Simulation summary

We ran r2SCAN + Landauer transport on a twin boundary on the (50-51) plane of WC-type MoP (remark: this method missed its lab check on pure metals' clean boundaries; a lower structure may exist; may not be converged) and found that its specific resistance is 2.31 fΩ m², its mean electron reflection probability is 58.3 % and its Landauer conductance per area is 0.2527 ×10¹⁵ S/m². When the (44-83) twin boundary in WC-type TaN is calculated with PBEsol + Landauer transport (remark: the same calculation in r2SCAN missed its lab check on pure metals' clean boundaries; a lower structure may exist; sensitive to the cell, as the crystal has few channels; its magnetic state is unsure), the specific resistance is 39.8 fΩ m², the mean electron reflection probability is 63.7 % and the Landauer conductance per area is 0.01600 ×10¹⁵ S/m².